W monomer on Al(111) with a quarter of the first-layer atoms replaced by Ge
functional: r2SCAN+rVV10
remark: the adatom is metastable, as it's lower once it enters or rearranges the surface; functionals disagree on its spin; the added element's arrangement is assumed
distance to the nearest Ge atom (at its lowest site): 2.38 Å
height above the clean surface's outermost atom (at its lowest site): 1.35 Å
magnitude of its Hirshfeld spin moment (at its lowest site): 1.26 μB